Computed values

| Compound | Symmetry | System | Functional | Result |
|---|---|---|---|---|
| monoclinic Hg2Mg2Ag3Tl5Na2S14 | C2/m | (8 0 -1)-oriented surface | DFT (r2SCAN) | surface energy 0.29 J/m2 |
| CdSnBi2 | I-42d | - | r²SCAN+rVV10 | density 7.18 g/cm³; energy above competing phases 82 meV/atom; cohesive energy 2.39 eV/atom; states at Fermi level 0.04 per eV per atom |
| Ti8TaW11N20 | P4mm | (001) surface | DFT (r2SCAN) | surface energy 1.25 J/m2 |
| rhombohedral Cu3Ba3CsP3 | R3m | - | r²SCAN+rVV10 | magnetic moment 0.00 μB/atom |